Computed values

BrF2K (P4/mmm) | r²SCAN | ΔEf -1.81 eV per atom
H4MgO4Zn (Pm) | r²SCAN+D3 | ΔEf -1.56 eV per atom
BaCuScTe3 (barium copper scandium telluride) (Cmcm) | r²SCAN+rVV10 | ΔEf -1.37 eV per atom
CALGO (I4mm) | GGA-PBE | ΔEf -3.15 eV per atom
Ba3Al4Si2 (barium aluminum silicide) (P-62m) | r²SCAN | ΔEf -0.41 eV per atom
LuAlF6 (lutetium aluminum fluoride) (Imma) | r²SCAN | ΔEf -4.07 eV per atom
CsNiF4 (P4/n) | r²SCAN+U | ΔEf -2.35 eV per atom
AsBe4KSe3 (Amm2) | rev-vdW-DF2 | ΔEf -0.68 eV per atom
AlMoF6 (aluminum molybdenum fluoride) (Fm-3m) | r²SCAN | ΔEf -3.20 eV per atom
NiCoMnO4 (nickel cobalt manganese oxide) (Imma) | r²SCAN+U | ΔEf -1.56 eV per atom
ClReTe (P-1) | r²SCAN+rVV10 | ΔEf -0.52 eV per atom
tellurium chloride pentafluoride (P-1) | r²SCAN+rVV10 | ΔEf -1.95 eV per atom
cesium titanium trichloride (P63/mmc) | r²SCAN+rVV10 | ΔEf -2.15 eV per atom; vs experiment: formation enthalpy -245.7 kcal/mol
NaZnAlN2 (P3m1) | r²SCANh | ΔEf -0.66 eV per atom
PbLuAuSe3 (lead lutetium gold selenide) (Cmcm) | rev-vdW-DF2 | ΔEf -0.89 eV per atom
GdCo2Si2 (gadolinium cobalt silicide) (I4/mmm) | r²SCAN | ΔEf -0.73 eV per atom